crystal, functional, remark, reaction energy (each species adsorbed separately) [eV]
reaction of adsorbed RuF5 with adsorbed Si(CH3)3 to form adsorbed RuF4 and SiF(CH3)3 on Ru(0001), RPBE//rev-vdW-DF2, this method puts whole depositions too far uphill, -1.18
cyclo[CCCH(O)CHCH]* → CHCHCCCHO* on Mo(321), r²SCAN+rVV10//rev-vdW-DF2, not checked against measurements, -0.44